DFT results

r2SCAN+rVV10 predicts that KNa2BP2 (space group I4/mmm) has a volumetric mass density of 1.73 g/cm3, an energy relative to competing phases of 35 meV per atom and a cohesive energy of the solid of 3.23 eV per atom.